Simulation summary

crystal & symmetry & experiment & method & remark & ΔE_f [eV atom⁻¹] \\
\hline
KScSeTe & R3m, No. 160 & - & r2SCAN & - & -1.7 \\
MgZn2Te3 & Imm2, No. 44 & - & HSE06 & - & -0.7 \\
SbSAt & P2_1/m, No. 11 & - & LDA & - & -0.4 \\
Y3Hf2ZrP6 & C2/m & - & HSE06 & - & -1.7 \\
Ag2HgSnS4 & I-42m & - & PET-OMAD-S+D3(BJ) (machine-learned potential) & - & -0.3 \\
BeCd2SSe2 & P3m1, No. 156 & - & PET-MAD-S 1.6 (machine-learned potential) & - & -0.5 \\
Ag4O3 & I41/amd & - & r2SCAN & - & -0.1 \\
Tl3TaS4 & I-43m & - & HSE06 & - & -0.8 \\
Ca6Al2N & C2/m & - & PBEsol & - & -0.4 \\
Ti2TaAl3 & Cmmm & - & RPA@r2SCAN & - & -0.4 \\
NbMoS3Se & P3m1 & - & LDA & - & -1.1 \\
ScCdGa & P-6m2, No. 187 & - & vdW-DF2 & - & -0.2 \\
Sn2TiTe6 & C2/m, No. 12 & - & r2SCAN+rVV10 & - & -0.3 \\
TaTiMn4 & F-43m, No. 216 & - & r2SCAN & doubtful & -0.1 \\
Sb2O2Te & I4/mmm & - & HSE06 & - & -0.7 \\
MgScGa & P6_3/mmc, No. 194 & - & LDA & doubtful: it includes the strain energy of another functional's geometry & -0.5 \\
LuPd2Ag & P4/mmm & - & TM & - & -0.7 \\
Ca2MgBiAs & Cmc2_1, No. 36 & - & PBEsol & - & -0.9 \\
Cu3TaSe2Te2 & Cmm2 & - & PBEsol & - & -0.3 \\
BaAgAl2Si & Imm2, No. 44 & - & SCAN & doubtful: it includes the strain energy of another functional's geometry & -0.3 \\
Mg3HgO4 & Pmm2 & - & MACE-MPA-0 (machine-learned potential) & - & -2.1 \\
Rb2CaCl4 & I4/mmm, No. 139 & - & vdW-DF-cx & - & -2.6 \\
MgHg4SeTe4 & Imm2, No. 44 & - & r2SCAN & - & -0.4 \\
SrAlZn2Ga & Imm2, No. 44 & - & HSE06 & doubtful: it includes the strain energy of another functional's geometry & -0.3 \\
TiSi3C4 & P-4m2, No. 115 & - & r2SCAN & - & -0.3 \\
Ga2AlB2Sb5 & R3m, No. 160 & - & HSE06 & - & 0.1 \\
AgGaTe2 (silver gallium telluride) & P1, No. 1 & AgGaTe2 (I-42d): formation enthalpy = -140.2 kJ/mol & r2SCAN & - & -0.2 \\
Pt8AgAu & P2/m, No. 10 & - & SevenNet-l3i5 (machine-learned potential) & - & 0.0 \\
MnRuPdAl & F-43m, No. 216 & - & RPA@PBEsol & not the ground state; doubtful: it includes the strain energy of another functional's geometry & -0.5 \\
Ca6MgCd3Al2 & I4mm & - & PET-MAD-S 1.6 (machine-learned potential) & - & -0.3 \\
HfZn3Ga3 & R-3m & - & WC & doubtful: it includes the strain energy of another functional's geometry & -0.2 \\
ScZrIr2 & Cmmm, No. 65 & - & mBEEF & - & -1.0 \\